Computed values

formula & space group & functional & result \\
\hline
VCo$_2$Zn & No. 123 & DFT-r2SCAN & unscreened free-carrier plasma energy ħω_p 3.34 eV; ħω of the lowest plasmon 14.75 eV; solar absorptance of an opaque sample 43 %; fraction of daylight transmitted by a 10-nm-thick film 14 %; average interband ε₂ between 800 and 2500 nm 30 \\
Sc$_2$Ni$_3$B$_6$ & No. 65 & DFT-r2SCAN & unscreened free-carrier plasma energy ħω_p 3.56 eV; lowest unscreened intraband plasma energy over electric-field directions 2.92 eV; ħω of the lowest plasmon 9.95 eV; −ε$_1$/ε$_2$ at 633 nm 0.15; solar absorptance of an opaque sample 43 %; fraction of daylight transmitted by a 10-nm-thick film 26 % \\
Zr8Cu & I4/mmm & DFT-r2SCAN & unscreened free-carrier plasma energy ħω_p 2.95 eV; lowest unscreened intraband plasma energy over electric-field directions 2.87 eV; ħω of the lowest plasmon 16.32 eV; −ε$_1$/ε$_2$ at 633 nm 0.42; solar absorptance of an opaque sample 34 %; fraction of daylight transmitted by a 10-nm-thick film 25 % \\
Sr$_2$Ag$_{12}$In$_5$ & No. 166 & DFT-r2SCAN & unscreened free-carrier plasma energy ħω_p 4.10 eV; ħω of the lowest plasmon 8.47 eV; −ε$_1$/ε$_2$ at 633 nm 1.6; solar absorptance of an opaque sample 24 %; fraction of daylight transmitted by a 10-nm-thick film 34 %; hyperbolic window width 0.00 eV \\
La3Mg3Zn8 & Immm & DFT-r2SCAN & unscreened free-carrier plasma energy ħω_p 3.07 eV; lowest unscreened intraband plasma energy over electric-field directions 2.59 eV; ħω of the lowest plasmon 12.14 eV; −ε$_1$/ε$_2$ at 633 nm 0.43; solar absorptance of an opaque sample 35 %; fraction of daylight transmitted by a 10-nm-thick film 23 % \\
YNiSi & No. 187 & DFT-r2SCAN & unscreened free-carrier plasma energy ħω_p 5.20 eV; lowest unscreened intraband plasma energy over electric-field directions 3.51 eV; ħω of the lowest plasmon 15.78 eV; −ε$_1$/ε$_2$ at 633 nm 0.71; solar absorptance of an opaque sample 38 %; fraction of daylight transmitted by a 10-nm-thick film 48 % \\
LaCu$_2$Ag$_2$ & No. 139 & DFT-r2SCAN & unscreened free-carrier plasma energy ħω_p 4.70 eV; lowest unscreened intraband plasma energy over electric-field directions 4.52 eV; ħω of the lowest plasmon 9.38 eV; −ε$_1$/ε$_2$ at 633 nm 1.1; solar absorptance of an opaque sample 32 %; fraction of daylight transmitted by a 10-nm-thick film 43 % \\
Sc$_5$Ru$_3$ & No. 123 & DFT-r2SCAN & unscreened free-carrier plasma energy ħω_p 3.59 eV; lowest unscreened intraband plasma energy over electric-field directions 3.37 eV; ħω of the lowest plasmon 12.52 eV; solar absorptance of an opaque sample 46 %; fraction of daylight transmitted by a 10-nm-thick film 32 %; hyperbolic window width 0.00 eV \\
Ta3NiAl2N & Fd-3m & DFT-r2SCAN & unscreened free-carrier plasma energy ħω_p 1.59 eV; ħω of the lowest plasmon 20.44 eV; solar absorptance of an opaque sample 45 %; fraction of daylight transmitted by a 10-nm-thick film 25 %; average interband ε₂ between 800 and 2500 nm 41 \\
La$_3$Ru$_2$Zn$_9$ & No. 71 & DFT-r2SCAN & unscreened free-carrier plasma energy ħω_p 3.27 eV; lowest unscreened intraband plasma energy over electric-field directions 2.96 eV; ħω of the lowest plasmon 12.75 eV; −ε$_1$/ε$_2$ at 633 nm 0.49; solar absorptance of an opaque sample 35 %; fraction of daylight transmitted by a 10-nm-thick film 24 % \\
Ba$_2$AgGa$_4$Al$_3$ & No. 115 & DFT-r2SCAN & unscreened free-carrier plasma energy ħω_p 4.16 eV; lowest unscreened intraband plasma energy over electric-field directions 3.15 eV; ħω of the lowest plasmon 11.81 eV; solar absorptance of an opaque sample 40 %; fraction of daylight transmitted by a 10-nm-thick film 19 %; hyperbolic window width 0.00 eV \\
NbVPt6 & P4/mmm & DFT-r2SCAN & unscreened free-carrier plasma energy ħω_p 2.90 eV; solar absorptance of an opaque sample 39 %; fraction of daylight transmitted by a 10-nm-thick film 11 %; hyperbolic window width 0.00 eV; average interband ε₂ between 800 and 2500 nm 42 \\